DFT results

Formula; Space group; Functional; Shear modulus μ [GPa]; Tensile modulus [GPa]
Zn7Be7Se10S4; #143; r²SCAN; 43; 108
MoRe4C3; #187; r²SCAN; 277; 677
MgNiFe2Mo2O8; #12; r²SCAN+U; 69; 184
AlSi2C2N; #186; r²SCAN; 170; 405
FeCoAl2; #74; r²SCAN; 71; 184
Ba4Mo2ReO12; R-3m; r²SCAN; 62; 158
Fe6InRh5O18; P-31m; r²SCAN+U; 81; 215
Zr5C4Sb; P63/mmc; r²SCAN; 114; 284
magnesium selenide (MgSe); #220; r²SCAN; 20; 52
LiZr2Co4Pd2In3; #71; r²SCAN; 61; 157
BeGe5Sb2; #115; r²SCAN; 48; 115
Hf3Sn; #221; r²SCAN; 58; 149
Tl5Y3S12; #5; r²SCAN; 17; 44
ZrVFe4; F-43m; r²SCAN; 69; 179
CaY2OTe3; #44; r²SCAN+rVV10; 12; 34
TiCr4B10; #187; r²SCAN; 250.1; 568